Computed values

Within HSE06, Nb$_{2}$RbPS$_{10}$ in No. 7 is found to have a calculated bandgap energy of 2.52 eV.
AlAcCaS$_{4}$ in No. 11 was studied in r²SCAN, where its calculated bandgap energy equals 2.28 eV.
Au$_{2}$Pt in No. 166 was studied in HSE06, where its calculated bandgap energy equals 0.00 eV.
AuAc$_{4}$LiO$_{8}$ in No. 65 was studied in HSE06, where its calculated bandgap energy equals 2.97 eV.